At the r²SCAN level, the 193Ir Mössbauer spectrum of Rh2Ir9Pt (P4/mmm) shows a mean IS (vs. metallic Ir) of 0.07 mm/s.
At the r²SCAN level, Na2PtO3 (Fddd) shows a ratio of bulk to shear moduli (K/G) of 1.76, a speed of sound (longitudinal) of 5.30 km s⁻¹, a transverse sound velocity of 3.01 km s⁻¹, a Debye sound velocity v_D of 3.35 km s⁻¹, a Θ_D of 447 K and a minimum phonon thermal conductivity of 1.3 W/(m K).
According to r2SCAN+rVV10, RbYGeSe3 (P21/m) has a conduction-band effective mass of 0.42 m_0.
According to r²SCAN, Rh4Zn3Ge (R-3m) has a CIELAB lightness L* of 76, a CIE 1976 a* coordinate of -2, a CIELAB yellow-blue coordinate b* of 0.00 and a chroma C* of 2.